Simulation summary

With HSE06-D3(BJ)//r²SCAN+rVV10, we obtain for pinacolborane adsorbed on a-SiO₂ with a surface OH coverage of 4.1 per nm² (1.45 nm² of surface per supercell) (remark: not checked against measurements; one patch of a glass that a learned potential made; the slab has a lower form) a molecular adsorption energy (negative if bound) of -1.07 eV.